Formula	Symmetry	System	Method	Remark	Result
Al_Hf near the a-HfO₂/a-Al₂O₃ interface	-	distance to interface 2 = 2.2 Å, in a-HfO₂, O coordination number 6	TASK	one site in one model; involves a charge at which the stack's own anions bond to each other; not converged with the cell's size; the same calculation in HSE06 missed its lab check	disproportionation energy U_eff for 2 D^q → D^(q+1) + D^(q−1), q = 0 0.35 eV
atomic N adsorbed on Si-terminated NbSi₂(101̄2) precovered with 15.6 Si per nm²	-	slab cell with a surface area of 1.53 nm²	optB88-vdW//rev-vdW-DF2	the same calculation in rev-vdW-DF2 missed its lab check on clean surfaces; the surface itself rearranges; the layer rearranges into a lower form than its reference; the layer has a lower arrangement that the search missed; the layer is metastable	energy of formation from NH₃(g) and H₂(g) -0.07 eV; adsorption energy difference from the bare surface (positive if weaker) 0.46 eV
a Mo vacancy near the interface of amorphous SiO2 on monolayer MoS2	-	3.1 Å into the monolayer MoS2 from interface 2, at a site bonded to 6 S	HSE06+D3(BJ)	one site in one model; includes a wider rearrangement of the stack; the carrier is trapped on other atoms nearby; not converged with the cell's size; this method missed its lab check; includes rebonding	vertical 0 → -1 transition level above the valence band maximum of monolayer MoS₂ 1.38 eV; Franck-Condon shift in the final state of the 0 → -1 charge transition 0.56 eV; vertical -1 → 0 transition level above the valence band maximum of monolayer MoS₂ 0.38 eV; Franck-Condon shift in the final state of the -1 → 0 charge transition 0.44 eV; mass-weighted atomic displacement on charge capture or emission, ΔQ (0/-1) 10.7 amu^½ Å
monolayer Sn₂STe in the SnS structure, Sn and S on top, Sn and Te at the bottom	-	with the ferroelectric distortion removed, cell fully relaxed	PBEsol	not checked against measurements	total energy minus that of the polar form 64.34 meV per 4-atom cell
the reaction Ni(EtCp)* → Ni(cyclo[C(CHCH3)CHCHCHCH])* + H* on Al-terminated NiAl(100)	-	-	RPBE//rev-vdW-DF2	-	forward activation barrier from the adsorbed reactant 1.22 eV
SiC	F-43m	under a constant hydrostatic pressure of 8 GPa, in tension along [100], other stresses relaxed, stress and strain counted from the hydrostatic state	r2SCAN	-	true tensile stress σ at ε = 1% 3.65 GPa; true tensile stress σ at ε = 2.5% 9.34 GPa; true tensile stress σ at ε = 5% 19.3 GPa; true tensile stress σ at ε = 7.5% 29.6 GPa; true tensile stress σ at ε = 10% 40.1 GPa; true tensile stress σ at ε = 12.5% 50.5 GPa
C (carbon)	Fd3̄m	substitutional Os impurity (Os_C), charge +1, spin 1/2, about D2d symmetry, nucleus: Os with 12 C at 1.83 to 2.59 Å, part of the defect and with the most spin	HSE06	transition-metal guests' couplings missed their lab check; much of the isotropic part may be the PAW potential's error; the PAW potential made test molecules' isotropic parts too large; the orbital term is left out, and may be large; the isotropic part lacks core polarization; in a test radical the isotropic part was over 25% off the all-electron value	¹⁸⁹Os isotropic hyperfine coupling constant -156 MHz
aqueous Ti-O scission with H₃PO₄ as the etching species (Ti(OH)₂F-OTi(OH)₃ cluster for TiO₂)	-	1 M etchant, 3 more waters treated explicitly, bond from the metal to the incoming group forms first	ωB97M-V/SMD//B3LYP-D4	this method missed its lab check; the change with temperature is unreliable; the vibrations don't confirm a saddle; the metal has fewer neighbors than in many solids, so may react far more easily than its film; the metal may hold too few waters; ωB97M-V's barriers on metals are below measured ones; forms with a further bridge, which can be much lower, were left out	maximum Gibbs energy rise from the reactants or any minimum to a later transition state at 80 °C 51.3 kJ mol⁻¹; decadic logarithm of the Eyring–Polanyi rate per bond in s⁻¹ at 80 °C with etchant at 1 mol dm⁻³ 5.3; maximum Gibbs energy rise from the reactants or any minimum to a later transition state at 160 °C 53.7 kJ mol⁻¹; decadic logarithm of the Eyring–Polanyi rate per bond in s⁻¹ at 160 °C with etchant at 1 mol dm⁻³ 6.5
polar Pca2₁ phase of HfO₂ with 6.25 cat.% Mg and compensating vacancies on 3.12% of O sites	-	Hf₃₀Mg₂O₆₂ SQS supercell, one configuration, matched to the polar phase's (111) plane at 0% biaxial strain, own lowest-energy orientation	r²SCAN+rVV10	-	Bader charge of Mg (average) 1.77 e; Bader charge of Hf (average) 2.73 e; Bader charge of O (average) -1.38 e
(112̄0) surface of α-AlF₃	-	reaction Al* + 3 F* + 2 SiI4(g) → Al vacancy + AlFI2(g) + 2 SiFI3(g) at a top Al atom (originally bonded to 5 F), 1.39 nm² slab cell	rev-vdW-DF2//r²SCAN+rVV10	r2SCAN+rVV10 missed its lab check on which materials etch	overall reaction energy per removed atom 3.21 eV
InP (indium phosphide)	F4̄3m	Ni_In at the In core of the 90° Shockley partial dislocation, Burgers vector 1/6⟨112⟩, line along ⟨110⟩, glide plane (111), core structure: glide set, with the double-period reconstruction, one defect per 16.7 Å of line	r2SCAN	not checked against measurements; includes the potential of a charged line, which depends on the cell	core-site defect level (+2/0) above bulk E_v 0.63 eV
interstitial H near the interface of ZrO₂/SiO₂ on Si(001)	-	interface 4, a-SiO₂ on the lower Si(001) face, 0.3 Å into the SiO₂, charge +1: bonded to 1 O, charge -1: bonded to 1 Si	HSE06	one site in one model	integrated spin density in charge state 0 1 μB; shortest bond distance from the H atom, to a neighbouring Si, charge state 0 1.551 angstrom; Q(H) from IAO analysis, charge state 0 -0.13 e; Hirshfeld spin moment of the Si atom carrying the most spin, charge state 0 0.24 μB
baddeleyite (zirconium dioxide)	-	N substituting for O (N_O), O site in a shell of 3 Zr, mean radius 2.09 Å, charge states +5 and +4 with net moments of 0 μB and 1 μB respectively	r2SCAN	it has rearranged away from the named sites; a lower electronic state was found; such energies were too low in their lab check	E_em for electron capture at q = +5 (vertical, if radiative) 2.78 eV
Mg at the CSL interface of Rh(111) with two graphene layers	-	one solute atom in 0.81 nm², cells matched 13:16 at the surfaces, in-plane twist 13.9°, graphene strains -1.6% and -1.6%	rev-vdW-DF2	the same calculation in r2SCAN missed its lab check; an idealized interface, with no sites tried inside the graphene	per-solute change in Griffith work of fracture with the solute retained on the graphene surface (Rice-Wang theory, negative if embrittling) 2.62 eV
beta-gallium(III) oxide	C2/m	Hf substituting for Ga adjacent to a native O interstitial (Hf_Ga–Oᵢ), ground-state structure at each charge state q	HSE06	the pair may not be bound; the supercell may bias an open shell's anisotropy; not checked against measurements	minimum eigenvalue of the elastic dipole tensor P(q = +2), electron chemical potential at the VBM (positive for a defect that expands the host) 13.8 eV; P_2 (principal elastic dipole components ordered P_1 ≤ P_2 ≤ P_3, positive = expansive), q = +2, E_F = E_VBM 18.8 eV; maximum eigenvalue of the elastic dipole tensor P_ij for q = +2 and E_F = E_VBM (positive = expansive) 22.2 eV
Si (silicon)	-	substitutional Sb impurity adjacent to a substitutional Se impurity (Sb_Si–Se_Si), charge 0, spin 1/2, about C3v symmetry, nucleus: Se with 3 Si at 2.42 Å, part of the defect, 2.42 Å from the atom with the most spin	r²SCAN on HSE06 geometries	probably depends on the cell's size; the isotropic part lacks core polarization; in a test radical the isotropic part was over 25% off the all-electron value	Fermi contact hyperfine parameter a of ⁷⁷Se 745 MHz; ⁷⁷Se anisotropic HFCC A_dip (A∥ = A_iso + 2A_dip) 19.1 MHz
amorphous mixed oxide of indium, gallium and zinc in the atomic proportions 1:2:1	-	O atom (bonded to 2 In, 1 Ga and 1 Zn; to 2 In and 1 Zn without the defect; 3.88 Å from the defect) at an O vacancy holding two H (charge +2; as one H on metal and a hydroxyl; the missing O was bonded to 1 In, 1 Ga and 1 Zn; nearest metals Zn at 1.9 Å, Ga at 2.1 Å, In at 2.9 Å, Ga at 3.3 Å and Ga at 3.3 Å)	r2SCAN	such values missed their lab check; a learned potential made the glass	C_Q (e²qQ/h) of ¹⁷O -2.07 MHz; EFG asymmetry parameter η 0.86
quartz (silica)	P3₂21	S substituting for O adjacent to Zr substituting for Si (S_O–Zr_Si), overall spin moment 0 μB when the defect charge is +2, 1 μB when it is +1, metastable arrangement when it is +2	r2SCAN	it has rearranged away from the named sites; one vibration describes it poorly; such values missed their lab check	ħΩ (charge +2, +2/+1 configuration coordinate) 37 meV; S (q = +1, from the q = +2 geometry) 150; ħΩ (charge +1, +2/+1 configuration coordinate) 20 meV; spectral width of the emission at T = 0 K (e⁻ capture, initial q = +2) 0.77 eV
indium zinc oxide (amorphous, 1 In per 2 Zn)	-	In atom (bonded to 5 O; 3.33 Å from the defect) at an O vacancy (charge 0; the missing O was bonded to 2 In and 1 Zn; nearest metals Zn at 1.6 Å, In at 1.7 Å, In at 1.8 Å, In at 3.3 Å and Zn at 3.6 Å)	r2SCAN	not checked against measurements; a learned potential made the glass; with the core hole its sign may differ	In 1s binding energy shift without final-state effects, relative to the In average in the defect-free film 0.01 eV; initial-state contribution to the In 1s binding energy shift, referenced to the same atom with no defect present 0.00 eV
wurtzite GaN	P63mc	Al on Ga's site next to Mn on Ga's site, charge +1, spin 3/2, about C1 symmetry, nucleus: Al with 4 N at 1.88 to 1.90 Å, part of the defect, 3.21 Å from the atom with the most spin	r²SCAN on HSE06 geometries	the sign means little, as η is near 1	e²qQ/h of ²⁷Al -1.59 MHz
baddeleyite-type hafnia	-	Ca substituting for Hf adjacent to S substituting for O (Ca_Hf–S_O), charge +1, spin 1/2, on the O site with 3 Hf at a mean 2.08 Å, about C1 symmetry, nucleus: O with 4 Hf at 2.12 to 2.28 Å, 2.82 Å from the atom with the most spin	PBEsol on HSE06 geometries	this charge is never the stable one	isotropic part of the ¹⁷O hyperfine tensor -4.08 MHz; anisotropic ¹⁷O hyperfine coupling constant b (A∥ = a + 2b) -2.20 MHz; ¹⁷O NQCC -0.84 MHz; net spin within the atom's Voronoi cell 0.015 electrons
indium gallium oxide (amorphous, 2 In per 1 Ga)	-	O atom (neighbours Ga at 1.91 Å (which has 4 O), Ga at 1.98 Å (5 O), In at 2.28 Å (6 O), In at 2.32 Å (6 O)), pristine structure from quench run 7, 1 eV line broadening, absolute energy scale set by the measured peak of ZnO	r²SCAN with a full core hole	such values missed their lab check; a learned potential made the glass	oxygen K-edge photoabsorption onset (defined by σ reaching 0.25 Mb) 532.68 eV; O K-edge absorption centroid position in the 528–548 eV window 538.25 eV; location of the 1st of 2 maxima in the O K-edge absorption cross-section 534.5 eV; energy of the 2nd of 2 peaks in the O K-edge XANES 538.8 eV
reaction Ni(CH2CHCH2)(Cp)* → Ni(CH2CHCH)(Cp)* + H* on Ni-terminated δ-Ni2Si(100) (axes b < a < c) precovered with 5.7 CH3 per nm²	-	slab cell with a surface area of 1.05 nm²	harmonic transition-state theory on rev-vdW-DF2	this method missed its lab check on clean surfaces' barriers; the layer rearranges into a higher form than its reference, and a lower one may exist; may be too fast, as any rise to the separated fragments isn't counted	log10(k_f/s⁻¹) at 200 °C 3.0; log10(k_f/s⁻¹) at 300 °C 4.6; log10(k_f/s⁻¹) at 400 °C 5.7; log10 of the reactive sticking coefficient at 300 °C, neglecting site blocking by the layer -7.7
Al(Me-amd)(C2H5)2 adsorbed on Al/Cu-terminated θ-CuAl2(101)	-	Me-amd: N,N'-dimethylacetamidinate	rev-vdW-DF2	this method missed its lab check	adsorption energy (negative values indicate binding) -1.47 eV; formation energy ΔE_f with respect to solid aluminum and gaseous CH₄, NH₃ and H₂ 4.67 eV
reaction Ru(C6H6)(chd)* → Ru(C6H6)* + chd* on Ru(10-15) precovered with 11.8 H per nm²	-	1.69 nm² cell, chd: 1,3-cyclohexadiene	harmonic transition-state theory on optB88-vdW//rev-vdW-DF2	the same calculation in rev-vdW-DF2 missed its lab check on clean surfaces' barriers; DFT didn't follow the whole path; may be too fast, as any rise to the separated fragments isn't counted	log10 of the reactive sticking coefficient at 300 °C, neglecting site blocking by the layer 0.0
P21/c ZrO₂ co-doped with 3.12% Sc on the cation sublattice and 1.56% Cl on the anion sublattice	-	cell and ions relaxed to zero stress, single Zr₃₁ScO₆₃Cl SQS cell	HSE06 on r²SCAN+rVV10 geometries	not checked against measurements	shift of the highest occupied level from its position in the polar Pca2_1 phase, using anion alignment -0.06 eV; conduction band minimum relative to that of the polar Pca21 phase (aligned at the anions) -0.20 eV
gaseous ScH(NMe2)2	-	name: bis(dimethylamido)hydridoscandium	binary-encounter-Bethe (BEB) theory on G0W0 levels//ωB97X-D3(BJ)	not checked against measurements	peak total electron-impact ionisation cross-section 22.3 Å²; peak position of the electron-impact ionization cross section 72 eV
amorphous InGaZnO₄	-	Ga atom (with a share of the trapped electrons; neighbours O at 1.84, 1.97 and 2.02 Å; nearest metal Zn at 2.58 Å; 1.48 Å from the defect) at an O vacancy with one H 2.3 Å away (charge -1; as H on metal; the missing O was bonded to 1 In and 2 Ga; the metals nearest to the vacant site are Ga at 1.5 Å, Zn at 1.6 Å, Zn at 2.3 Å, Ga at 2.5 Å and Ga at 3.0 Å)	LAK on r²SCAN geometries	such values missed their lab check; a learned potential made the glass; metals trap two of the electrons, and in HSE06 such forms are almost never as stable as charge +1	⁷¹Ga quadrupole coupling constant (C_Q) -30.9 MHz; EFG asymmetry parameter η 0.53
zinc cluster (n = 5) on a bare TiC(100) substrate	-	lowest-energy structure found, unreacted with the surface	r²SCAN+rVV10	this method missed its lab check	average adatom–adatom binding energy per atom of the cluster, isolated-adatom reference (positive = attractive) 0.89 eV; E_(N−1) + E_1 − E_N (adsorbed clusters and isolated adatom) 1.09 eV; excess energy per atom relative to the bulk metal 0.38 eV; E_bind per atom, free-atom reference (positive = stable) 1.31 eV; fragmentation energy into adsorbed clusters of 3 and 2 atoms 1.14 eV
zinc-blende GaAs	F-43m	Ga on As's site next to Si on As's site, charge +1, spin 1, about Cs symmetry, nucleus: As with 4 Ga at 2.43 to 2.47 Å, 4.11 Å from the atom with the most spin, mean of 2 alike	DD-PBE0 on HSE06 geometries	the ground state is unsure; the isotropic part lacks core polarization	A_iso(⁷⁵As) 8.75 MHz; ⁷⁵As dipolar hyperfine coupling A_dip (A∥ = A_iso + 2A_dip) 9.19 MHz
t-Hf₀.₅Zr₀.₅O₂ (101) slab in vacuum (P42/nmc, 6 cation layers)	-	indexed on a 3.6 × 3.6 × 5.2 Å cell, Hf and Zr in alternate planes, bare, 2 Ga for Hf and 1 O vacancy per 45 Å² cell, dopants in the second cation layer	one-shot HSE06 on r²SCAN+rVV10 orbitals and geometries	not checked against measurements; the doped film is only metastable	solution energy per Ga, taking up β-Ga₂O₃ and giving off monoclinic HfO₂ 0.443 eV per Ga
amorphous Ga-Zn oxide (Ga:Zn = 1:5)	-	O atom (bonded to 1 Ga and 2 Zn at 1.82 to 1.97 Å) (the lower in coupling of 2 such), defect-free, quenched sample 4	HSE06 on r²SCAN geometries	such values missed their lab check; a learned potential made the glass	C_Q (e²qQ/h) of ¹⁷O 4.17 MHz